At the r2SCAN+rVV10 level, the point defect Ta_i in cubic CdMg3Te4 (P-43m, No. 215) (an ordered alloy) shows a distance from the Ta atom to its nearest neighbour, Te (charge +3) of 3.00 Å, a distance from the Ta atom to its nearest neighbour, Cd (charge +2) of 3.05 Å and a distance from the Ta atom to its nearest neighbour, Cd (charge +1) of 2.80 Å.